{"compound": "bare Si0.5Ge0.5(100), with buckled dimers (p(2×2)) versus amorphous SiO2 with 4.1 OH per nm²", "system": "initial uptake of SiH4 with no inhibitor, precursor partial pressure 10 Pa", "method": "transition-state theory on r²SCAN+rVV10 (no better than guessing on published processes)", "remark": "this method missed its lab check on sticking probabilities; first steps on ideal surfaces, not a film's selectivity; one patch of a glass that a learned potential made; the slab has a lower form; this approach missed its lab check on selectivity", "log10 of the uptake rate on bare SiGe over that on SiO2 (400 °C)": 8.8, "log10 of the uptake rate on bare SiGe over that on SiO2 (500 °C)": 7.3}